Simulation summary

Compound & Space group & System & Theory & Remark & Result \\
\hline
hexagonal Sc$_4$GaC$_2$Bi (11$\bar{2}$0) & No. 187 & 5.0 Å film & DFT-PBEsol & - & density of electronic states g(E) within roughly 0.2 eV on either side of the Fermi level 0.465 states/eV per atom \\
tetragonal Ag$_2$CuSnS$_4$ (silver copper tin sulfide) & No. 82 & neutral oxygen in an interstitial position (O$_{\mathrm{i}}$), 32-atom cell & DFT-r2SCAN & - & displacement d$_{max}$ of the most displaced host atom 0.508 angstrom \\
triclinic Mg$_3$YCu$_8$ intermetallic & No. 1 & neutral copper vacancy defect (VCu) (site 3 of 4), 36-atom cell, from the pure elements & SevenNet-l3i5 (machine-learned potential) & - & formation enthalpy 1.08 eV \\
tetragonal LaCu$_2$O$_4$ (lanthanum copper oxide) & No. 88 & neutral copper vacancy defect (VCu), 28-atom cell & DFT-r2SCAN & - & density of electronic states g(E) within roughly 0.4 eV on either side of the Fermi level 0.182 states/eV per atom; spin polarization near the Fermi level 27.25 %; net μ$_{spin}$ per cell 0.999 μB; maximum site-projected spin moment 0.489 μB \\
orthorhombic CaTi$_2$O$_4$ (calcium titanium oxide) & No. 63 & phosphorus on the oxygen site (PO) (next to 2 Ca and 3 Ti), 1 in 24 & DFT-PBEsol & - & density of electronic states g(E) within roughly 0.4 eV on either side of the Fermi level 0.421 states/eV per atom \\
orthorhombic V$_3$WRu$_2$ intermetallic & No. 65 & (010) facet, 12.7 Å film & DFT-r2SCAN & - & work function 4.81 eV \\
trigonal Zn$_4$Cd$_4$S$_5$Te$_3$ & No. 156 & neutral zinc vacancy defect (VZn) (next to 3 S and 1 Te), 48-atom cell, from the pure elements & DFT-r2SCAN & - & formation enthalpy 2.99 eV \\
CsCl-type RuSi & Pm-3m & In substituting for Ru, 1 in 16 & DFT-r2SCAN & doubtful: two programs disagree under PBEsol & energy of substitution 5.54 eV \\
orthorhombic Ga$_3$In$_2$As$_4$Sb & No. 22 & mercury on the indium site (HgIn), 1 in 6 & r2SCAN+D3(BJ) & doubtful: it includes the strain energy of another functional's geometry & energy of substitution 0.90 eV \\
HfTeHI & R3m & - & r2SCAN+D3(BJ) & - & direction-averaged hole mass m$_h$ (harmonic mean) 0.602 m0 \\
WPt2 & Immm & (010) surface, 9.9 Å film & SevenNet-l3i5 (machine-learned potential) & - & E$_{surf}$ 2.27 J m-2 \\
monoclinic Mo$_3$TaSe$_2$S$_4$Te$_2$ & No. 8 & - & rVV10 & - & density of electronic states g(E) within roughly 0.4 eV on either side of the Fermi level 0.332 states/eV per atom; ΔE$_{mix}$ vs. Cm TaMo$_3$Se$_6$Te$_2$ and Cm TaMo$_3$S$_6$Te$_2$ -8.367 meV atom⁻¹ \\
Hf3AuGa3 & C2/m & (100) surface, 9.6 Å film & DFT-PBEsol & - & computed energy gap 0.00 eV \\
tetragonal CaMgCu intermetallic & No. 129 & gold on the copper site (AuCu), 25% Au & PBEsol+D3(BJ) & - & density of electronic states g(E) within roughly 0.4 eV on either side of the Fermi level 0.562 states/eV per atom \\
K2NiO2 & - & (110) film, about 11 Å thick, with Mn for the outermost Ni & DFT-PBEsol & - & net magnetization 0.69 μB/atom \\
trigonal BaLaNi$_2$As$_2$ (barium lanthanum nickel arsenide) & No. 164 & antimony on the arsenic site (SbAs), 1 in 8 & r2SCAN+rVV10 & - & energy of substitution 0.65 eV \\
trigonal Hf$_3$ZrC$_2$Sn$_2$ (11$\bar{2}$0) & No. 156 & 8.3 Å film & PET-MAD-S 1.6 (machine-learned potential) & - & E$_{surf}$ 2.17 J m-2 \\
rhombohedral Sc$_2$Hf$_2$Zr intermetallic & No. 166 & neutral zirconium-on-scandium antisite (ZrSc), 35-atom cell, from the pure elements & vdW-DF2 & doubtful: it includes the strain energy of another functional's geometry & formation enthalpy -0.05 eV \\
trigonal SnHfS$_3$Se & No. 156 & arsenic on the sulfur site (AsS) (site 4 of 6), 1 in 18 & DFT-r2SCAN & doubtful: the moment doesn't fit the electron count, so bands are partly filled on this k-mesh & net μ$_{spin}$ per cell 0.822 μB; maximum site-projected spin moment 0.285 μB \\
orthorhombic Ge$_{15}$Si & No. 42 & gallium on the germanium site (GaGe) (site 4 of 5), 1 in 30 & DFT-r2SCAN & - & energy of substitution 0.12 eV \\
La2Pd6P & R-3m & (0001) surface, 17.0 Å film & MACE-MPA-0 (machine-learned potential) & - & E$_{surf}$ 1.00 J m-2 \\
trigonal BeBaAsH & No. 156 & - & revTPSS & - & computed energy gap 1.59 eV \\
TiS3 & P21/m & Te substituting for S (site 2 of 3), 1 in 24 & MACE-MPA-0+D3(BJ) (machine-learned potential) & doubtful & energy of substitution 0.86 eV \\
Ta4NbGe3 & I4/mcm & (100) surface, 10.1 Å film & DFT-r2SCAN & - & work function 4.51 eV \\
In$_2$S$_2$Se & - & antimony on the selenium site (SbSe) in a sheet, 11.1% Sb & MS0 & - & maximum site-projected spin moment 0.174 μB \\
cubic MgLa$_4$Co intermetallic & No. 216 & nickel on the cobalt site (NiCo), 1 in 4 & DFT-PBEsol & - & density of electronic states g(E) within roughly 0.4 eV on either side of the Fermi level 1.150 states/eV per atom \\
monoclinic Pt$_2$Hf$_2$S$_3$Se$_5$ & No. 8 & 2D sheet, 1 layer & r2SCAN+D3(BJ) & - & cleaving energy 0.39 J m-2 \\
orthorhombic NpPt intermetallic & No. 63 & (010) facet, 5.1 Å film & DFT-r2SCAN & doubtful: the cells may be in different spin or electronic states, so their differences needn't come from the stated change & net magnetization 2.20 μB/atom \\
tetragonal Nb$_2$Co intermetallic & No. 140 & (101) facet, 7.7 Å film & DFT-HSE06 & - & work function 4.02 eV \\
Sn2SSe3 & Cm & sheet, 2 layers & HLE16 & doubtful & electron affinity 6.23 eV \\
orthorhombic AlScGa$_4$Y$_2$N$_8$ & No. 38 & - & DFT-PBEsol & - & volume 13.0 Å³/atom \\
cubic TiMn$_2$Sb (titanium manganese antimonide) & No. 225 & (110) facet, 4.2 Å film & vdW-DF2 & doubtful & net magnetization 0.79 μB/atom \\